Calculations on Li2YZn2As2 [R-3m] with r²SCAN yield an enthalpy of formation of -0.67 eV per atom. Calculations on CaAc2O3Te [C2/m] with r²SCAN yield an electron DOS mass of 0.99 m0, a smallest principal value of the conduction-band effective mass tensor of 0.54 m0, a m*e along the heaviest axis of 1.39 m0, a splitting between the lowest and next conduction bands at the conduction band minimum of 0.32 eV, a hole DOS mass of 2.07 m0 and a smallest principal effective mass of holes of 0.21 m0.